Simulation summary

- gas-phase reaction CH3CCC(CH3)O → CH3CCCO + CH3: r2SCAN-D4//PBE0-D3(BJ) reaction enthalpy Δ_rH at T = 298 K 303.3 kJ mol⁻¹
- amorphous InGaZnO4 with a low mass density of 4.75 g cm⁻³, Ga atom (bonded to 4 O; 3.24 Å from the defect) at an O vacancy (charge 0; the missing O was bonded to 3 In; nearest metals In at 1.8 Å, In at 1.9 Å, In at 2.3 Å, Ga at 3.2 Å and Zn at 3.6 Å): LAK on r2SCAN geometries (remark: such values missed their lab check; a learned potential made the glass) ⁷¹Ga C_Q 18.6 MHz